Simulation summary

Crystal & Symmetry & Functional & Density [g/cm³] & Energy above competing phases [meV/atom] & Cohesive energy [eV/atom] & States at Fermi level [per eV per atom] \\
\hline
tetragonal Ta$_7$Mo$_2$Bi & #129 & r2SCAN+rVV10 & 14.91 & -4 & 7.35 & 0.81 \\